{"compound": "tetragonal ScPt2Cu", "space_group": "I4/mmm", "method": "r2SCAN meta-GGA", "nearest-neighbour Pt–Cu distance [angstrom]": 2.75, "nearest-neighbour Sc–Pt distance [angstrom]": 2.75}
{"compound": "Ti4SnSiN2", "space_group": "P-6m2", "method": "r2SCAN meta-GGA", "nearest-neighbour Ti–N distance [angstrom]": 2.09, "nearest-neighbour Ti–Si distance [angstrom]": 2.66, "nearest-neighbour Ti–Sn distance [angstrom]": 2.91}
{"compound": "hexagonal Mn3Cu4Ge2", "space_group": "P-62m", "method": "r2SCAN meta-GGA", "nearest-neighbour Cu–Ge distance [angstrom]": 2.48, "nearest-neighbour spacing d(Cu–Cu) [angstrom]": 2.49, "nearest-neighbour Mn–Cu distance [angstrom]": 2.55}
{"compound": "K3Pu3SbS8", "space_group": "R-3m", "method": "r²SCAN+rVV10", "nearest-neighbour Sb–S distance [angstrom]": 2.75, "nearest-neighbour Pu–S distance [angstrom]": 2.76, "nearest-neighbour K–S distance [angstrom]": 3.17}
{"compound": "orthorhombic PtAu5", "space_group": "Cmmm", "method": "r2SCAN meta-GGA", "nearest-neighbour spacing d(Au–Au) [angstrom]": 2.83, "nearest-neighbour Pt–Au distance [angstrom]": 2.83}
{"compound": "Sc2Rh5ZnGe2", "space_group": "P4/mbm", "method": "r2SCAN meta-GGA", "nearest-neighbour Rh–Ge distance [angstrom]": 2.42, "nearest-neighbour Rh–Zn distance [angstrom]": 2.66, "nearest-neighbour Sc–Ge distance [angstrom]": 2.67}
{"compound": "orthorhombic Rb2PtBr3Cl", "space_group": "Amm2", "method": "r²SCAN+rVV10", "nearest-neighbour Pt–Cl distance [angstrom]": 2.33, "nearest-neighbour Pt–Br distance [angstrom]": 2.44, "nearest-neighbour Rb–Cl distance [angstrom]": 3.32}
{"compound": "cubic TaFe4Ir", "space_group": "F-43m", "method": "r2SCAN meta-GGA", "nearest-neighbour spacing d(Fe–Fe) [angstrom]": 2.39, "nearest-neighbour Fe–Ir distance [angstrom]": 2.80, "nearest-neighbour Ta–Fe distance [angstrom]": 2.81}
{"compound": "NaTlZn2Br6", "space_group": "C2/c", "method": "r²SCAN+rVV10", "nearest-neighbour Zn–Br distance [angstrom]": 2.35, "nearest-neighbour Na–Br distance [angstrom]": 2.85, "nearest-neighbour Tl–Br distance [angstrom]": 3.21}
{"compound": "Rb2NpCl4F2", "space_group": "C2/m", "method": "r²SCAN+rVV10", "nearest-neighbour Np–F distance [angstrom]": 2.09, "nearest-neighbour Np–Cl distance [angstrom]": 2.65, "nearest-neighbour Rb–F distance [angstrom]": 2.82}
{"compound": "rhombohedral AcMgPbI", "space_group": "R-3m", "method": "r²SCAN+rVV10", "nearest-neighbour Mg–Pb distance [angstrom]": 2.95, "nearest-neighbour Ac–Pb distance [angstrom]": 3.32, "nearest-neighbour Ac–I distance [angstrom]": 3.45}
{"compound": "triclinic Nb2Te4O13", "space_group": "P-1", "method": "r2SCAN meta-GGA", "nearest-neighbour Nb–O distance [angstrom]": 1.82, "nearest-neighbour Te–O distance [angstrom]": 1.86}
{"compound": "orthorhombic AgCuIn2Sn2S8", "space_group": "Imm2", "method": "r2SCAN meta-GGA", "nearest-neighbour Cu–S distance [angstrom]": 2.34, "nearest-neighbour Ag–S distance [angstrom]": 2.45, "nearest-neighbour Sn–S distance [angstrom]": 2.54, "nearest-neighbour In–S distance [angstrom]": 2.59}
{"compound": "monoclinic K3Pb2PaTe6", "space_group": "C2/m", "method": "r²SCAN+rVV10", "nearest-neighbour Pa–Te distance [angstrom]": 3.02, "nearest-neighbour Pb–Te distance [angstrom]": 3.24, "nearest-neighbour K–Te distance [angstrom]": 3.45}
{"compound": "cubic Cu3(PF6)F6", "space_group": "Im-3m", "method": "r2SCAN meta-GGA", "nearest-neighbour P–F distance [angstrom]": 1.61, "nearest-neighbour Cu–F distance [angstrom]": 1.88}
{"compound": "cubic Na8SnSb4", "space_group": "Fd-3m", "method": "r²SCAN+rVV10", "nearest-neighbour Sn–Sb distance [angstrom]": 2.84, "nearest-neighbour Na–Sb distance [angstrom]": 3.17, "nearest-neighbour Na–Sn distance [angstrom]": 3.19}
{"compound": "orthorhombic Ca2ZnAl", "space_group": "Amm2", "method": "r2SCAN meta-GGA", "nearest-neighbour Zn–Al distance [angstrom]": 2.68, "nearest-neighbour Ca–Zn distance [angstrom]": 3.13, "nearest-neighbour Ca–Al distance [angstrom]": 3.16}
{"compound": "ScGa", "space_group": "Cmmm", "method": "r2SCAN meta-GGA", "nearest-neighbour spacing d(Ga–Ga) [angstrom]": 2.67, "nearest-neighbour Sc–Ga distance [angstrom]": 2.94}
{"compound": "orthorhombic CsNa2BSeS2", "space_group": "Pmmn", "method": "r²SCAN+rVV10", "nearest-neighbour B–S distance [angstrom]": 1.83, "nearest-neighbour B–Se distance [angstrom]": 1.96, "nearest-neighbour Na–S distance [angstrom]": 2.80, "nearest-neighbour Cs–Se distance [angstrom]": 3.58}
{"compound": "TiNiAs", "space_group": "P-62m", "method": "r2SCAN meta-GGA", "nearest-neighbour Ni–As distance [angstrom]": 2.36, "nearest-neighbour Ti–As distance [angstrom]": 2.57}
{"compound": "Ca3Al2Sb4", "space_group": "Pnnm", "method": "r²SCAN+rVV10", "nearest-neighbour Al–Sb distance [angstrom]": 2.65, "nearest-neighbour Ca–Sb distance [angstrom]": 3.07}
{"compound": "monoclinic Hg3PaSe2F6", "space_group": "C2/m", "method": "r²SCAN+rVV10", "nearest-neighbour Pa–F distance [angstrom]": 2.10, "nearest-neighbour Hg–Se distance [angstrom]": 2.49}
{"compound": "Y2Ag", "space_group": "P4/mmm", "method": "r2SCAN meta-GGA", "nearest-neighbour Y–Ag distance [angstrom]": 3.12, "nearest-neighbour spacing d(Y–Y) [angstrom]": 3.60}
{"compound": "trigonal Mg3Ni4Sn2", "space_group": "P-3m1", "method": "r2SCAN meta-GGA", "nearest-neighbour Mg–Ni distance [angstrom]": 2.59, "nearest-neighbour Ni–Sn distance [angstrom]": 2.62}